Relaxed structures from a DFT study of these cases:
- a Si dangling bond (backed by three C) with added S near the interface of SiO2 on the polar faces of 4H-SiC
- a Si dangling bond (backed by three C) near the interface of SiO2 on the polar faces of 4H-SiC

They can include metastable forms and reference structures, such as a clean host or a free molecule. Learned potentials proposed many of the starting structures, and made any amorphous part.

A periodic cell (C91H7O63SSi120, net moment 1 μB), relaxed in HSE06:
282
Lattice="11.0972 0 0 -0.4268 11.089 0 -0.8096 0.6209 25.9901" pbc="T T T"
C 4.054 4.638 0.5
C 3.165 7.627 0.633
C 7.962 1.05 0.742
C 4.934 1.637 0.656
C 0.967 5.303 0.731
C 6.153 6.865 0.708
C 8.27 9.035 0.71
C 10.849 0.117 0.777
C 1.885 2.384 0.77
C 10.012 3.055 0.801
C 7.03 3.893 0.786
C 9.183 6.071 0.812
C 0.18 8.293 0.814
C 5.304 9.82 0.79
C 2.317 10.564 0.77
Si 3.626 2.902 1.237
Si 2.75 5.854 1.176
Si 5.732 5.132 1.295
Si 4.873 8.088 1.337
Si 1.893 8.822 1.35
Si 7.032 10.331 1.281
Si 1.458 0.665 1.389
Si 6.595 2.179 1.36
Si 0.605 3.582 1.395
Si 8.735 4.323 1.398
Si -0.228 6.587 1.443
Si 7.851 7.324 1.354
Si 9.978 9.504 1.384
Si 4.034 11.047 1.369
Si 9.632 1.369 1.508
C 2.75 5.845 3.129
C 6.593 2.155 3.245
C 3.62 2.902 3.167
C 5.726 5.114 3.197
C 7.874 7.322 3.237
C 4.877 8.074 3.22
C 1.904 8.808 3.236
C 7.032 10.317 3.199
C 4.035 11.04 3.247
C 1.467 0.671 3.267
C 9.601 1.392 3.341
C 0.618 3.612 3.271
C 8.734 4.361 3.27
C -0.223 6.574 3.295
C 9.996 9.525 3.265
Si 5.31 3.391 3.847
Si 2.34 4.128 3.824
Si 4.449 6.342 3.826
Si 6.59 8.575 3.838
Si 6.17 0.434 3.869
Si 3.184 1.181 3.858
Si 0.209 1.898 3.926
Si 8.297 2.637 3.896
Si 10.443 4.847 3.896
Si 7.435 5.597 3.857
Si 1.496 7.074 3.852
Si 9.579 7.807 3.89
Si 3.607 9.31 3.864
Si 0.617 10.028 3.88
Si 8.724 10.756 3.904
C 5.314 3.384 5.747
C 2.341 4.127 5.735
C 7.442 5.598 5.749
C 4.458 6.343 5.731
C 1.492 7.075 5.747
C 6.59 8.57 5.737
C 6.169 0.425 5.763
C 3.183 1.174 5.758
C 0.201 1.898 5.799
C 8.297 2.637 5.774
C 10.441 4.852 5.774
C 9.582 7.812 5.771
C 3.61 9.306 5.755
C 0.62 10.031 5.772
C 8.721 10.764 5.782
Si 1.482 0.667 6.401
Si 9.579 1.404 6.392
Si 6.589 2.148 6.388
Si 3.613 2.895 6.381
Si 0.636 3.629 6.383
Si 8.727 4.364 6.377
Si 5.735 5.109 6.37
Si 2.765 5.847 6.376
Si -0.22 6.582 6.372
Si 7.863 7.331 6.363
Si 4.884 8.069 6.369
Si 1.911 8.801 6.379
Si 10.006 9.539 6.393
Si 7.014 10.283 6.397
Si 4.035 11.027 6.388
C 7.86 7.335 8.239
C 1.48 0.666 8.289
C 9.577 1.408 8.268
C 6.59 2.143 8.277
C 3.616 2.886 8.273
C 0.639 3.627 8.262
C 8.734 4.361 8.252
C 5.739 5.107 8.261
C 2.765 5.846 8.268
C -0.218 6.589 8.251
C 4.884 8.067 8.263
C 1.913 8.801 8.263
C 10.004 9.549 8.272
C 7.014 10.286 8.287
C 4.032 11.021 8.283
Si 9.149 6.106 8.832
Si 7.877 0.923 8.922
Si 4.887 1.652 8.926
Si 1.913 2.397 8.907
Si 10.029 3.124 8.877
Si 7.022 3.869 8.881
Si 4.035 4.609 8.907
Si 1.061 5.348 8.891
Si 6.161 6.836 8.889
Si 3.185 7.57 8.912
Si 0.203 8.326 8.871
Si 8.294 9.048 8.9
Si 5.308 9.786 8.917
Si 2.33 10.517 8.92
Si -0.668 11.279 8.905
C 9.144 6.117 10.683
C 0.198 8.342 10.74
C 7.881 0.926 10.828
C 4.89 1.642 10.834
C 1.919 2.396 10.799
C 10.047 3.12 10.757
C 7.04 3.867 10.763
C 4.036 4.602 10.804
C 1.058 5.35 10.786
C 6.153 6.833 10.78
C 3.184 7.569 10.824
C 8.289 9.044 10.796
C 5.308 9.783 10.816
C 2.322 10.508 10.821
C -0.678 11.296 10.795
Si 8.783 4.387 11.275
Si -0.254 6.614 11.274
Si 1.467 0.673 11.402
Si 6.601 2.16 11.449
Si 0.638 3.618 11.426
Si 5.76 5.095 11.383
Si 2.764 5.841 11.443
Si 7.862 7.299 11.394
Si 1.881 8.778 11.449
Si 10.006 9.564 11.376
Si 7.016 10.283 11.435
Si 9.58 1.441 11.473
Si 3.616 2.88 11.458
Si 4.893 8.065 11.461
Si 4.024 10.996 11.468
C 8.87 4.41 13.083
C -0.287 6.647 13.089
C 5.779 5.075 13.237
C 9.995 9.585 13.239
C 1.462 0.669 13.256
C 7.857 7.265 13.295
C 7.007 10.289 13.318
C 6.598 2.171 13.354
C 3.616 2.867 13.372
C 0.655 3.617 13.351
C 2.779 5.838 13.363
C 4.9 8.061 13.394
C 1.846 8.74 13.388
C 4.01 10.966 13.381
C 9.565 1.478 13.464
Si -0.573 4.959 13.803
Si 9.559 7.846 13.786
Si 3.158 1.129 13.934
Si 8.278 2.861 13.944
Si 7.537 5.442 13.864
Si 4.549 6.304 13.915
Si 1.343 6.957 13.897
Si 0.59 10.043 13.897
Si 8.712 10.794 13.927
Si 6.152 0.43 13.951
Si 0.228 1.888 13.987
Si 5.323 3.407 13.954
Si 2.355 4.115 13.994
Si 6.636 8.542 13.958
Si 3.55 9.219 14.042
C 7.94 4.199 15.284
O 9.484 8.014 15.406
O 4.849 6.199 15.526
O 0.628 10.235 15.534
O 6.049 0.466 15.565
O 2.953 1.01 15.561
O 0.441 1.688 15.646
O 5.331 3.626 15.591
O 2.421 4.17 15.619
S 0.254 5.925 15.645
O 6.946 8.594 15.587
O 8.698 10.55 15.556
O 3.368 9.035 15.667
Si 8.444 9.037 16.109
Si 1.531 0.558 16.211
H 8.003 4.259 16.361
Si 5.109 4.942 16.53
O 2.451 6.794 16.835
Si 2.314 5.147 16.951
Si 6.196 0.745 17.136
H 10.392 1.765 17.094
Si 3.079 8.262 17.079
O 7.426 1.767 17.331
O 3.832 4.781 17.494
O 6.254 5.247 17.634
O 4.864 1.447 17.74
O 8.737 8.939 17.667
O 4.506 8.176 17.814
O 6.047 10.393 17.83
O 1.236 11.483 17.807
O 9.994 1.517 17.936
O 2.053 9.064 18.047
O 1.458 4.611 18.234
Si 8.593 2.144 18.382
O 8.714 3.766 18.492
Si 5.563 9.068 18.631
O 8.926 6.471 18.687
Si 8.377 7.98 18.913
Si 1.471 10.3 18.92
O 6.769 8.073 19.028
Si 4.512 2.226 19.122
O 2.955 2.63 19.207
Si 5.846 5.038 19.228
O 5.445 3.486 19.399
Si 8.674 5.065 19.465
Si 1.861 3.755 19.562
O 0.059 10.015 19.64
H 4.835 5.958 19.733
O 8.162 1.455 19.779
O 4.877 9.583 19.984
O 0.514 3.043 20.122
O 7.2 5.208 20.106
O 2.504 10.627 20.145
O 9.045 8.584 20.239
O 4.9 1.185 20.287
O 9.759 4.853 20.636
Si 4.046 10.773 20.662
O 2.416 4.693 20.797
Si 10.083 9.68 20.799
Si 8.677 1.162 21.274
Si -0.511 3.603 21.252
O 9.236 10.964 21.299
O 9.566 2.449 21.713
O 1.055 6.707 21.747
Si 1.663 5.25 22.126
O -0.248 9.009 22.061
O 7.354 0.946 22.207
O 4.518 10.691 22.211
O 0.429 4.215 22.443
Si 0.198 7.634 22.754
Si 5.625 11.534 23.058
O 9.98 6.788 23.219
O 2.552 5.485 23.463
O 5.226 1.57 23.843
O 1.151 7.919 24.039
O 8.834 4.464 24.127
O 4.126 3.702 24.241
O 9.754 2.035 24.334
O 5.074 6 24.318
O 3.933 8.191 24.284
O 6.676 8.25 24.303
O 2.377 10.121 24.349
O 6.165 10.654 24.29
O 2.629 1.587 24.383
O 8.711 10.381 24.358
O -0.002 11.256 24.352
Si 9.595 5.879 24.489
Si 3.676 5.178 24.594
Si 4.083 2.206 24.76
Si 5.315 7.519 24.832
Si 2.437 8.567 24.772
Si 7.312 9.68 24.845
Si 1.498 11.329 24.918
Si 9.63 11.634 24.904
Si 8.796 3.125 25.067
O -0.095 5.669 25.311
O 7.446 2.147 25.358
O 8.559 6.767 25.371
H 0.992 3.014 25.666
H 6.251 4.499 25.682
H -0.65 8.869 25.709
H 4.466 10.453 25.687

A periodic cell (C91H7O63SSi120, net moment 1 μB), relaxed in HSE06:
282
Lattice="11.0972 0 0 -0.4268 11.089 0 -0.8096 0.6209 25.9901" pbc="T T T"
C 4.055 4.636 0.514
C 3.162 7.626 0.638
C 7.959 1.05 0.741
C 4.931 1.635 0.655
C 0.963 5.302 0.731
C 6.15 6.865 0.713
C 8.268 9.033 0.713
C 10.846 0.115 0.777
C 1.882 2.383 0.77
C 10.009 3.053 0.801
C 7.026 3.892 0.789
C 9.178 6.07 0.812
C 0.176 8.291 0.814
C 5.3 9.819 0.789
C 2.313 10.562 0.769
Si 3.623 2.899 1.241
Si 2.745 5.853 1.18
Si 5.73 5.131 1.303
Si 4.869 8.088 1.341
Si 7.028 10.329 1.279
Si 1.454 0.663 1.39
Si 6.591 2.177 1.361
Si 0.601 3.58 1.395
Si 8.731 4.321 1.399
Si -0.232 6.586 1.444
Si 7.848 7.324 1.357
Si 1.889 8.82 1.352
Si 9.976 9.502 1.387
Si 4.029 11.045 1.369
Si 9.628 1.367 1.508
C 2.742 5.843 3.13
C 6.586 2.152 3.244
C 3.613 2.898 3.167
C 5.719 5.112 3.201
C 7.867 7.32 3.238
C 4.868 8.073 3.222
C 1.896 8.806 3.238
C 7.026 10.314 3.196
C 4.027 11.037 3.246
C 1.461 0.668 3.268
C 9.594 1.388 3.34
C 0.612 3.609 3.271
C 8.727 4.358 3.269
C -0.23 6.572 3.296
C 9.991 9.522 3.266
Si 5.3 3.387 3.846
Si 2.333 4.126 3.825
Si 4.438 6.341 3.826
Si 6.582 8.572 3.837
Si 6.162 0.429 3.865
Si 3.177 1.179 3.861
Si 0.203 1.895 3.926
Si 8.29 2.633 3.893
Si 10.437 4.844 3.896
Si 7.428 5.595 3.857
Si 1.489 7.072 3.855
Si 9.573 7.804 3.891
Si 3.597 9.308 3.868
Si 0.61 10.026 3.885
Si 8.717 10.75 3.903
C 5.301 3.379 5.744
C 2.333 4.125 5.735
C 7.43 5.594 5.746
C 4.442 6.343 5.728
C 1.483 7.073 5.748
C 6.577 8.565 5.734
C 6.158 0.415 5.755
C 3.174 1.172 5.761
C 0.191 1.896 5.798
C 8.286 2.63 5.771
C 10.433 4.848 5.772
C 9.574 7.806 5.771
C 3.595 9.304 5.76
C 0.611 10.029 5.777
C 8.713 10.753 5.78
Si 1.472 0.667 6.406
Si 9.568 1.394 6.385
Si 6.574 2.136 6.375
Si 3.602 2.892 6.388
Si 0.63 3.628 6.381
Si 8.716 4.359 6.371
Si 5.717 5.11 6.358
Si 2.751 5.843 6.383
Si -0.227 6.578 6.371
Si 7.852 7.327 6.359
Si 4.871 8.066 6.369
Si 1.897 8.797 6.39
Si 9.999 9.531 6.398
Si 7.003 10.277 6.394
Si 4.025 11.025 6.39
C 8.718 4.356 8.246
C 5.711 5.11 8.239
C -0.225 6.582 8.246
C 7.846 7.333 8.231
C 1.468 0.669 8.294
C 9.565 1.391 8.255
C 6.568 2.125 8.255
C 3.6 2.885 8.285
C 0.633 3.628 8.258
C 2.745 5.841 8.279
C 4.87 8.063 8.262
C 1.894 8.796 8.279
C 9.998 9.536 8.28
C 7 10.279 8.283
C 4.02 11.019 8.286
Si 10.029 3.106 8.847
Si 6.978 3.856 8.829
Si 9.146 6.114 8.816
Si 7.862 0.917 8.911
Si 4.87 1.649 8.935
Si 1.896 2.4 8.926
Si 4.018 4.609 8.917
Si 1.04 5.345 8.912
Si 6.147 6.83 8.879
Si 3.172 7.564 8.917
Si 0.185 8.303 8.898
Si 8.282 9.046 8.897
Si 5.294 9.782 8.918
Si 2.318 10.519 8.92
Si -0.677 11.267 8.906
C 10.041 3.094 10.707
C 6.968 3.845 10.677
C 9.139 6.121 10.66
C 7.867 0.921 10.816
C 1.893 2.408 10.83
C 4.017 4.608 10.824
C 1.034 5.343 10.821
C 6.141 6.826 10.769
C 3.172 7.563 10.824
C 0.177 8.297 10.786
C 8.278 9.045 10.788
C 5.293 9.779 10.819
C 2.311 10.516 10.812
C -0.683 11.275 10.795
C 4.868 1.644 10.858
Si 8.717 4.353 11.085
Si 1.456 0.673 11.409
Si 9.574 1.427 11.45
Si 6.593 2.16 11.44
Si 5.754 5.089 11.377
Si -0.283 6.564 11.377
Si 7.853 7.298 11.369
Si 1.876 8.788 11.432
Si 9.996 9.545 11.388
Si 7.004 10.28 11.429
Si 3.59 2.893 11.491
Si 0.59 3.623 11.464
Si 2.743 5.843 11.466
Si 4.881 8.054 11.457
Si 4.01 10.993 11.477
C 8.729 4.338 12.807
C 5.8 5.072 13.25
C 1.46 0.672 13.264
C -0.332 6.54 13.267
C 7.854 7.269 13.255
C 1.852 8.771 13.322
C 9.994 9.563 13.257
C 7.001 10.28 13.313
C 9.571 1.456 13.425
C 6.613 2.17 13.364
C 3.581 2.904 13.437
C 0.557 3.632 13.425
C 2.76 5.854 13.39
C 4.893 8.045 13.393
C 4.008 10.97 13.4
Si 7.618 5.434 13.775
Si 9.537 7.824 13.805
Si 8.342 2.884 13.865
Si 5.344 3.403 13.941
Si 10.176 4.801 13.851
Si 4.549 6.286 13.926
Si 1.366 7.044 13.926
Si 6.627 8.531 13.944
Si 0.595 10.041 13.891
Si 8.706 10.782 13.917
Si 6.158 0.429 13.963
Si 3.151 1.138 13.951
Si 0.213 1.874 13.998
Si 2.263 4.165 14.045
Si 3.542 9.206 14.028
C 8.694 4.412 15.122
O 9.381 7.941 15.425
O 4.843 6.131 15.544
O 0.646 10.231 15.529
O 8.691 10.532 15.548
O 6.072 0.457 15.583
O 2.952 1.024 15.581
O 5.539 3.601 15.567
O 6.904 8.604 15.582
O 3.344 8.941 15.648
O 0.427 1.664 15.658
O 2.166 4.343 15.678
S 0.648 6.982 15.922
Si 8.401 9.033 16.112
Si 1.531 0.548 16.217
H 8.675 4.455 16.207
Si 5.241 4.881 16.509
Si 6.255 0.779 17.142
H 10.417 1.763 17.092
Si 2.495 5.074 17.091
O 2.702 6.696 17.118
Si 3.153 8.265 17.119
O 7.477 1.818 17.307
O 3.97 4.51 17.436
O 6.335 5.258 17.631
O 8.741 8.957 17.664
O 4.921 1.473 17.759
O 4.611 8.273 17.78
O 1.258 11.475 17.812
O 6.149 10.454 17.88
O 10.035 1.542 17.951
O 2.123 9.065 18.079
O 1.573 4.594 18.326
Si 8.632 2.173 18.381
O 8.761 3.792 18.505
O 8.987 6.495 18.691
Si 5.645 9.122 18.655
Si 8.423 7.998 18.921
Si 1.519 10.307 18.933
O 6.817 8.091 19.061
Si 4.591 2.235 19.155
Si 5.919 5.043 19.227
O 3.029 2.615 19.302
O 5.531 3.493 19.433
Si 8.732 5.091 19.473
Si 1.923 3.723 19.661
H 4.869 5.952 19.676
O 0.115 10.022 19.665
O 8.184 1.48 19.774
O 4.927 9.594 20.004
O 7.257 5.251 20.115
O 2.556 10.659 20.146
O 0.56 3.025 20.183
O 9.095 8.604 20.239
O 4.991 1.185 20.305
O 9.817 4.868 20.64
Si 4.094 10.785 20.677
Si -0.975 9.702 20.811
O 2.459 4.677 20.885
Si 8.692 1.176 21.271
Si -0.489 3.609 21.284
O 9.267 10.988 21.291
O 9.566 2.47 21.723
O 1.059 6.706 21.767
O -0.232 9.024 22.08
O 7.373 0.946 22.208
Si 1.668 5.259 22.18
O 4.536 10.694 22.232
O 0.433 4.222 22.487
Si 0.196 7.64 22.768
Si 5.643 11.547 23.069
O 9.973 6.795 23.221
O 2.538 5.515 23.518
O 5.237 1.59 23.838
O 8.831 4.465 24.126
O 1.141 7.92 24.057
O 4.108 3.706 24.24
O 9.749 2.034 24.335
O 5.077 5.998 24.33
O 3.928 8.185 24.287
O 6.667 8.259 24.302
O 2.374 10.116 24.35
O 6.176 10.672 24.305
O -0.001 11.262 24.35
O 2.636 1.579 24.377
O 8.715 10.376 24.359
Si 9.588 5.881 24.49
Si 3.679 5.181 24.62
Si 4.084 2.208 24.759
Si 5.313 7.521 24.837
Si 2.434 8.564 24.78
Si 7.314 9.681 24.85
Si 1.498 11.326 24.918
Si 9.63 11.633 24.906
Si 8.793 3.125 25.068
O -0.104 5.671 25.311
O 7.442 2.15 25.358
O 8.548 6.766 25.37
H 0.989 3.012 25.666
H 6.247 4.501 25.685
H -0.654 8.867 25.71
H 4.46 10.45 25.687

A periodic cell (C91H7O63SSi120, charge -1), relaxed in HSE06:
282
Lattice="11.0972 0 0 -0.4268 11.089 0 -0.8096 0.6209 25.9901" pbc="T T T"
C 4.055 4.633 0.508
C 3.167 7.619 0.642
C 7.966 1.044 0.745
C 4.934 1.631 0.662
C 0.969 5.295 0.736
C 6.155 6.859 0.714
C 8.273 9.027 0.713
C 10.852 0.109 0.78
C 1.887 2.375 0.773
C 10.016 3.047 0.806
C 7.031 3.885 0.789
C 9.184 6.063 0.814
C 0.182 8.284 0.817
C 5.306 9.813 0.791
C 2.319 10.556 0.774
Si 3.627 2.895 1.244
Si 2.75 5.847 1.185
Si 5.733 5.124 1.301
Si 4.875 8.081 1.344
Si 7.034 10.322 1.284
Si 1.46 0.656 1.396
Si 6.597 2.171 1.365
Si 0.607 3.574 1.401
Si 8.737 4.314 1.401
Si -0.227 6.579 1.449
Si 7.853 7.317 1.359
Si 1.894 8.813 1.358
Si 9.981 9.495 1.39
Si 4.035 11.039 1.374
Si 9.634 1.36 1.513
C 2.748 5.835 3.133
C 6.592 2.143 3.246
C 3.618 2.891 3.17
C 5.724 5.103 3.2
C 7.873 7.312 3.239
C 4.875 8.065 3.224
C 1.903 8.797 3.242
C 7.032 10.306 3.199
C 4.033 11.028 3.25
C 1.467 0.659 3.271
C 9.601 1.379 3.343
C 0.618 3.6 3.275
C 8.733 4.349 3.27
C -0.224 6.563 3.298
C 9.997 9.513 3.268
Si 2.34 4.117 3.833
Si 4.445 6.332 3.832
Si 6.588 8.564 3.843
Si 6.168 0.42 3.872
Si 3.183 1.17 3.867
Si 0.21 1.886 3.933
Si 8.296 2.624 3.898
Si 5.307 3.379 3.852
Si 10.443 4.835 3.901
Si 7.434 5.586 3.86
Si 1.495 7.063 3.861
Si 9.579 7.795 3.897
Si 3.604 9.299 3.874
Si 0.616 10.017 3.891
Si 8.723 10.742 3.909
C 5.308 3.369 5.747
C 2.34 4.114 5.738
C 7.437 5.585 5.746
C 4.449 6.331 5.731
C 6.583 8.556 5.737
C 6.164 0.406 5.76
C 3.18 1.161 5.764
C 0.199 1.884 5.803
C 8.293 2.62 5.772
C 10.439 4.838 5.774
C 1.49 7.062 5.751
C 9.58 7.796 5.773
C 3.603 9.292 5.763
C 0.617 10.018 5.78
C 8.719 10.744 5.784
Si 1.48 0.655 6.416
Si 9.575 1.384 6.394
Si 6.582 2.127 6.384
Si 3.609 2.881 6.396
Si 0.637 3.617 6.39
Si 8.723 4.349 6.377
Si 5.725 5.099 6.367
Si 2.758 5.833 6.391
Si -0.22 6.567 6.379
Si 7.857 7.317 6.366
Si 4.878 8.055 6.379
Si 1.904 8.786 6.398
Si 10.005 9.52 6.406
Si 7.01 10.267 6.404
Si 4.03 11.013 6.4
C 8.725 4.343 8.244
C 5.722 5.097 8.244
C -0.219 6.57 8.248
C 7.851 7.323 8.232
C 1.477 0.653 8.3
C 9.571 1.381 8.259
C 6.578 2.115 8.259
C 3.608 2.87 8.286
C 0.64 3.614 8.259
C 2.753 5.829 8.282
C 4.876 8.05 8.268
C 1.902 8.783 8.281
C 10.004 9.525 8.283
C 7.007 10.268 8.288
C 4.025 11.003 8.291
Si 6.991 3.845 8.846
Si 9.149 6.1 8.821
Si 7.87 0.907 8.924
Si 4.881 1.634 8.941
Si 1.903 2.387 8.936
Si 10.034 3.097 8.859
Si 4.028 4.594 8.923
Si 1.046 5.331 8.92
Si 6.154 6.817 8.893
Si 3.178 7.552 8.931
Si 0.193 8.293 8.906
Si 8.289 9.034 8.908
Si 5.302 9.769 8.928
Si 2.324 10.5 8.939
Si -0.67 11.256 8.915
C 10.048 3.084 10.712
C 6.987 3.835 10.692
C 9.138 6.108 10.655
C 7.874 0.911 10.826
C 4.883 1.623 10.85
C 1.899 2.391 10.831
C 4.03 4.589 10.818
C 1.039 5.33 10.817
C 6.149 6.814 10.779
C 3.177 7.547 10.835
C 0.183 8.29 10.783
C 8.285 9.033 10.795
C 5.302 9.764 10.823
C 2.316 10.487 10.835
C -0.677 11.266 10.796
Si 8.736 4.347 11.128
Si 1.462 0.657 11.421
Si 5.763 5.072 11.392
Si -0.286 6.556 11.369
Si 7.863 7.283 11.388
Si 10.004 9.537 11.395
Si 7.011 10.269 11.442
Si 9.582 1.422 11.462
Si 6.601 2.152 11.459
Si 3.606 2.868 11.483
Si 0.594 3.613 11.486
Si 2.751 5.819 11.468
Si 4.888 8.042 11.471
Si 1.873 8.752 11.474
Si 4.019 10.977 11.486
C 8.787 4.348 12.847
C -0.343 6.55 13.214
C 1.467 0.647 13.272
C 5.812 5.059 13.258
C 7.867 7.261 13.274
C 9.998 9.565 13.255
C 7.007 10.274 13.324
C 9.581 1.452 13.427
C 6.622 2.169 13.383
C 3.609 2.861 13.393
C 0.577 3.618 13.428
C 2.777 5.812 13.367
C 4.901 8.038 13.4
C 1.84 8.708 13.395
C 4.017 10.951 13.398
Si 7.637 5.416 13.794
Si 9.56 7.822 13.809
Si 3.161 1.118 13.946
Si 8.362 2.893 13.877
Si 4.552 6.275 13.921
Si 0.597 10.018 13.914
Si 8.715 10.783 13.919
Si 6.164 0.426 13.973
Si 0.224 1.87 13.997
Si 5.339 3.398 13.965
Si 2.312 4.106 14.028
Si 10.242 4.844 13.986
Si 1.336 6.912 13.959
Si 6.641 8.519 13.959
Si 3.546 9.195 14.048
C 8.663 4.39 15.154
O 9.47 7.988 15.428
O 4.838 6.172 15.531
O 6.068 0.467 15.594
O 2.956 0.999 15.574
O 5.443 3.623 15.595
O 2.462 4.144 15.641
O 6.949 8.594 15.59
O 0.641 10.215 15.554
O 8.703 10.547 15.552
O 0.426 1.654 15.657
O 3.373 9.028 15.671
S 0.504 6.086 15.796
Si 8.449 9.036 16.109
Si 1.532 0.548 16.217
H 8.595 4.426 16.237
Si 5.118 4.916 16.534
Si 2.316 5.201 16.947
Si 6.245 0.816 17.148
H 10.406 1.768 17.087
O 2.678 6.819 17.084
Si 3.175 8.32 17.131
O 7.454 1.868 17.312
O 3.849 4.702 17.488
O 6.276 5.266 17.62
O 8.76 8.971 17.669
O 1.666 0.425 17.82
O 4.904 1.491 17.769
O 4.638 8.345 17.792
O 10.013 1.552 17.943
O 6.18 10.512 17.904
O 2.148 9.139 18.09
O 1.485 4.624 18.255
Si 8.619 2.199 18.378
O 8.756 3.811 18.523
O 8.961 6.512 18.703
Si 5.662 9.183 18.672
Si 8.428 8.023 18.927
Si 1.521 10.356 18.941
Si 4.541 2.279 19.144
O 6.83 8.155 19.099
Si 5.859 5.09 19.208
O 2.975 2.638 19.26
O 5.46 3.545 19.435
Si 8.691 5.112 19.482
Si 1.883 3.78 19.571
H 4.852 6.026 19.695
O 0.121 10.06 19.683
O 8.182 1.498 19.776
O 4.934 9.665 20.015
O 0.528 3.078 20.143
O 7.209 5.269 20.1
O 9.121 8.612 20.247
O 2.543 10.707 20.172
O 4.951 1.252 20.32
O 9.762 4.896 20.67
Si 4.082 10.844 20.682
O 2.432 4.715 20.821
Si -0.968 9.722 20.819
Si 8.696 1.197 21.268
Si -0.501 3.64 21.262
O 9.26 11 21.304
O 9.577 2.483 21.724
O 1.06 6.734 21.76
Si 1.671 5.275 22.135
O -0.232 9.045 22.1
O 7.38 0.97 22.217
O 4.526 10.742 22.24
O 0.434 4.247 22.463
Si 0.198 7.653 22.768
Si 5.652 11.566 23.072
O 9.979 6.802 23.229
O 2.554 5.517 23.478
O 5.262 1.601 23.872
O 8.841 4.461 24.132
O 1.143 7.917 24.064
O 4.095 3.701 24.242
O 9.764 2.031 24.34
O 5.081 5.991 24.329
O 3.932 8.178 24.292
O 6.672 8.253 24.306
O 6.183 10.665 24.295
O 2.646 1.569 24.383
O 2.383 10.109 24.357
O 8.721 10.372 24.364
O 0.006 11.254 24.357
Si 9.599 5.879 24.49
Si 3.672 5.182 24.602
Si 4.088 2.207 24.768
Si 5.317 7.513 24.839
Si 2.438 8.556 24.784
Si 7.317 9.678 24.849
Si 1.506 11.318 24.923
Si 9.637 11.628 24.909
Si 8.806 3.121 25.071
O -0.095 5.663 25.315
O 7.46 2.139 25.362
O 8.557 6.761 25.373
H 0.993 3.004 25.669
H 6.251 4.491 25.685
H -0.647 8.86 25.714
H 4.467 10.444 25.689
